Task: estimate the HSE06 result for Sr2Zn3O5 (space group Amm2, no. 38) (carriers: both).
Answer: least vertical distance from the holes' band to the next, near its edge, in HSE06 0.01 eV and mean mass of the heavier carrier in HSE06 4.386 mₑ

Q: What does HSE06 give for AgInSnS4 (space group P4122) (carriers: both)?
A: The least vertical distance from the holes' band to the next, near its edge, in HSE06 is 0.00 eV.